- (1 0 0) tetragonal SrAg2Zn2 surface (space group P4/nmm), 8.9 Å thick film: HSE06 hybrid DFT (remark: doubtful) mean density of states in a window of roughly ±0.2 eV centred on E_F 0.407 states/eV per atom
- (1 1 0) tetragonal Hf4NbC2N3 surface (space group I4mm), 9.0 Å thick film: optPBE-vdW mean density of states in a window of roughly ±0.2 eV centred on E_F 0.312 states/eV per atom
- rhombohedral CaGa2As2O7 (space group R32), F replacing O (F_O) (2-fold site), on 1 of 21 sublattice sites: r²SCAN+rVV10 substitution energy E_sub 1.38 eV
- trigonal Li2RuBr6 (space group P-31m): r²SCAN+D3(BJ) average volume per atom 24.9 A^3/atom
- (1 1 0) orthorhombic MgLa2O4 surface (space group Cmce), 5.0 Å thick film: HSE06 hybrid DFT E_vac − E_VBM 5.17 eV
- (1 0 0) tetragonal SrCd2Ge2 surface (space group I4/mmm), 4.5 Å thick film: DFT (PBEsol) theoretical VBM–CBM gap 0.00 eV
- V2Mo13 (space group P-1), (010) surface, 12.7 Å film: BLYP mean density of states in a window of roughly ±0.2 eV centred on E_F 0.776 states/eV per atom
- Mg2Cd5STe6 (space group Cm), neutral Cd vacancy (site 5 of 5), 28-atom cell: r²SCAN+D4 (remark: doubtful: the moment doesn't fit the electron count, so bands are partly filled on this k-mesh) net spin magnetization integrated over the cell 1.333 Bohr magnetons, highest spin moment of any atom 0.264 Bohr magnetons
- Pd5SnGe (space group P4/mmm): r²SCAN+D3(BJ)-ATM mean density of states in a window of roughly ±0.4 eV centred on E_F 0.203 states/eV per atom
- (0 1 0) monoclinic SrS2 surface (space group C2/c), 4.5 Å thick film: r2SCAN meta-GGA E_vac − E_CBM 3.27 eV
- SrCa2Pt (space group Pnma), neutral Ca interstitial, 32-atom cell: r2SCAN meta-GGA maximum host-atom displacement 1.311 Å
- tetragonal CaSc2In3 (space group P4/mmm): PET-OMAD-S (machine-learned potential) formation energy from the elements -0.48 eV atom⁻¹
- trigonal Nb3TeI7 (space group P3m1), two-dimensional crystal, 2-layer-thick film: r²SCAN+D3(BJ) (remark: doubtful) E_vac − E_VBM 4.34 eV
- (0 0 1) orthorhombic Sc3BiTe2 surface (space group Immm), 6.2 Å thick film: r2SCAN meta-GGA mean density of states in a window of roughly ±0.2 eV centred on E_F 0.594 states/eV per atom
- Sc2AlIn3N6 (space group P31m): DFT (PBEsol) (remark: doubtful) direction-averaged hole mass m_h (harmonic mean) 0.610 mₑ
- cubic Cs2ThCl6 (space group Fm-3m): HSE06 hybrid DFT theoretical VBM–CBM gap 6.62 eV
- tetragonal Mg3Sc4Al (space group P4/mmm), neutral Sc antisite on the Al site (Sc_Al), 32-atom supercell: r2SCAN meta-GGA mean radial displacement of the defect's first coordination shell (positive outward) 0.083 Å, maximum host-atom displacement 0.093 Å
- tetragonal Na2HgSe2 (space group I4/mmm): DFT-LDA average volume per atom 27.3 A^3/atom
- (1 1 0) cubic V2MoCr surface (space group Fm-3m), 10.5 Å thick film: r2SCAN meta-GGA theoretical VBM–CBM gap 0.00 eV
- (0 0 1) cubic AuBiTe surface (space group P213), 10.3 Å thick film: HSE06 hybrid DFT E_vac − E_VBM 4.62 eV
- Ba3Mg2Zn (space group P4/mmm), neutral Zn interstitial, 24-atom cell, from the pure elements: mBEEF (remark: doubtful: it includes the strain energy of another functional's geometry) E_form 0.25 eV
- Ta2MoMn (space group P4/mmm), (110) surface, 6.6 Å film: HSEsol mean density of states in a window of roughly ±0.2 eV centred on E_F 0.674 states/eV per atom, highest spin moment of any atom 3.814 Bohr magnetons
- (0 0 1) orthorhombic ScAgSe2 surface (space group P212121), 13.1 Å thick film: DFT (PBEsol) E_vac − E_CBM 5.14 eV
- (1 1 0) B2 VRu surface, 10.5 Å thick film: rVV10 mean density of states in a window of roughly ±0.2 eV centred on E_F 1.258 states/eV per atom